Calculated properties

## ZrMoF6 in I4/mmm
r2SCAN results
formation energy: -3.13 eV per atom

## NaGd2F7 in No. 4
PBE results
density: 5.63 g/cm³
energy above competing phases: 14 meV/atom
cohesive energy: 5.44 eV/atom

## LiBaRhF6 in No. 216
r2SCAN results
calculated band gap: 2.58 eV

## BaCaSbAs in P212121
r2SCAN results
calculated least direct gap: 0.90 eV

## Sr2PaCmO6 in No. 14
r2SCAN results
volume: 16.1 Å³ per atom

## ThGeS in No. 139
r2SCAN results
energy to give off solid S: 2.94 eV per S atom
mass that the first step gives off as S: 9.5 %

## AgNiAsO4 in No. 148
r²SCAN+U results
formation energy: -1.16 eV per atom

## SrAc2O4 in R-3m
r2SCAN results
density: 7.85 g/cm³
energy above competing phases: 52 meV/atom
cohesive energy: 6.26 eV/atom

## LaIrGe in No. 198
r2SCAN results
density: 9.73 g/cm³
energy above competing phases: -29 meV/atom
cohesive energy: 5.92 eV/atom
states at Fermi level: 0.28 per eV per atom

## NaPbLuO4 in No. 26
r2SCAN results
shear modulus: 54 GPa
Young's modulus: 139 GPa

## Si3B3O9(BO3) in No. 1
PBE results
volume: 27.5 Å³ per atom

## Cs3LiSn4 in P-4m2
HSE06 results
calculated band gap: 0.81 eV

## RbSmO2 in No. 166
r²SCAN+rVV10 results
density: 6.18 g/cm³
energy above competing phases: -128 meV/atom

## KMgInSb2 in No. 67
r²SCAN+rVV10 results
magnetic moment: 0.00 μB per atom

## K2CoMnS4 in No. 5
r2SCAN results
largest atomic moment: 3.08 μB
magnetisation: 0.00 T
lead of parallel spins over the best other order: -260 meV per magnetic atom

## NaCaBi in F-43m
r²SCAN+rVV10 results
lowest optical vibration at Γ: 142 cm⁻¹
highest vibration at Γ, with the longitudinal shift: 175 cm⁻¹